Simulation summary

Calculations on AgAuY2O4 [P-6m2] with DFT (PBEsol) yield a volume of 16.2 Å³/atom.

With DFT (PBEsol), we obtain for ZrSi2GeO8 [No. 2] (at 12 GPa) a volume of 8.9 Å³/atom.